Q: What does DD-PBE0 on HSE06 geometries give for an interstitial H atom neighboring a S-for-O substitution (H_i–S_O) in alpha-quartz SiO2 (0 charge state, S = 1/2, symmetry close to C1) (remark: this charge is never the stable one)?
A: The net spin on all the H atoms is 0.74 electrons, the net spin on all the O atoms is 0.10 electrons, the net spin on all the S atoms is 0.15 electrons and the net spin on all the Si atoms is 0.01 electrons.

Q: What does PBEsol on HSE06 geometries give for an interstitial H atom neighboring a Ti-for-Hf substitution (H_i–Ti_Hf) in ordered Hf0.5Zr0.5O2 (space group No. 7) (polar o-phase, (001) planes stacked Hf/Zr/Hf/Zr, q = -2, spin state S = 1/2, local symmetry ~C1)?
A: The net spin on all the H atoms is 0.01 electrons, the net spin on all the Hf atoms is 0.01 electrons, the net spin on all the O atoms is 0.08 electrons, the net spin on all the Ti atoms is 0.85 electrons and the net spin on all the Zr atoms is 0.05 electrons.

Task: estimate the r2SCAN on HSE06 geometries result for an interstitial H atom neighboring a Mg-for-Ti substitution (H_i–Mg_Ti) in anatase TiO2 (space group No. 141) (charge state 0, total spin 1/2, point group approx. Cs) (remark: this charge is never the stable one).
Answer: net spin on all the H atoms 0.00 electrons, net spin on all the Mg atoms 0.00 electrons, net spin on all the O atoms 1.06 electrons and net spin on all the Ti atoms -0.06 electrons